Calculated properties

compound, case, theory, remark, result
subsurface interstitial N under the Ru(10-11) surface, "the most weakly bound atom of an adsorbed layer of 10.6 N atoms/nm² (7 per cell), with the others left on the surface, most stable site 2.15 to 4.3 Å deep", rev-vdW-DF2, -, "N local vibrational mode (LVM) frequency, lowest of three, host frozen 430 1/cm; N local vibrational mode (LVM) frequency, middle of three, host frozen 514 1/cm; N vibrational frequency (highest of three modes, frozen lattice) 530 1/cm"
N(ads) on the Al-terminated (100) face of NiAl, "least strongly bound atom of the N adlayer (10.6 nm⁻², 7 per cell), lowest-energy site, other adatoms remaining on the surface", rev-vdW-DF2, -, "N local vibrational mode (LVM) frequency, lowest of three, host frozen 331 1/cm; N local vibrational mode (LVM) frequency, middle of three, host frozen 613 1/cm; N vibrational frequency (highest of three modes, frozen lattice) 714 1/cm"
subsurface interstitial N under the Si/Ti-terminated TiSi(210) surface, "axes b < c < a, 1.0 N atoms/nm², most stable site up to 2.15 Å deep", rev-vdW-DF2, -, "N local vibrational mode (LVM) frequency, lowest of three, host frozen 397 1/cm; N local vibrational mode (LVM) frequency, middle of three, host frozen 437 1/cm; N vibrational frequency (highest of three modes, frozen lattice) 593 1/cm"
the transition state for diffusion of N into the Si-terminated hexagonal MoSi2(10-11) surface, "the most weakly bound atom of an adsorbed layer of 5.6 N atoms/nm² (4 per cell), with the others left on the surface, between its most stable site on the surface and that up to 2.15 Å deep", rev-vdW-DF2, "the layer reconstructs the surface, and other reconstructions may be lower; a whole plane shifted sideways, so it may depend on the slab's size; the saddle leads to a state with another adatom moved", lower frequency of the two N modes orthogonal to the reaction coordinate in a rigid host 491 1/cm; higher frequency of the two N modes orthogonal to the reaction coordinate in a rigid host 793 1/cm
subsurface interstitial N under the stepped Rh(211) surface, "1.4 N atoms/nm², most stable site up to 2.15 Å deep", rev-vdW-DF2, -, "N local vibrational mode (LVM) frequency, lowest of three, host frozen 433 1/cm; N local vibrational mode (LVM) frequency, middle of three, host frozen 477 1/cm; N vibrational frequency (highest of three modes, frozen lattice) 767 1/cm"
excess nitrogen atom in a-Ru₃₇Ta₃₇N₂₆, "in one cell, at the most stable site, with nearby atoms Ta 2.05, Ta 2.05, Ta 2.09, Ru 2.17 Å away", r²SCAN, a learned potential made the glass, "ν_min of the three N modes (host fixed) 438 1/cm; vibrational wavenumber of N in the frozen host (intermediate of three modes) 481 1/cm; N vibrational frequency (frozen host, highest of three modes) 627 1/cm"
excess nitrogen atom in a-Ta₄N, "one supercell, lowest-energy site, neighbors Ta 2.08, Ta 2.10, Ta 2.22, Ta 2.31, Ta 2.39, Ta 2.39 Å", r²SCAN, a learned potential made the glass, "ν_min of the three N modes (host fixed) 298 1/cm; vibrational wavenumber of N in the frozen host (intermediate of three modes) 436 1/cm; N vibrational frequency (frozen host, highest of three modes) 638 1/cm"
excess nitrogen atom in a-Ru₈₀P₂₀, "one structural model, energetically preferred site, distances to Ru: 1.91, 1.91, 1.95, 1.99 Å", r²SCAN, a learned potential made the glass, "ν_min of the three N modes (host fixed) 457 1/cm; vibrational wavenumber of N in the frozen host (intermediate of three modes) 554 1/cm; N vibrational frequency (frozen host, highest of three modes) 747 1/cm"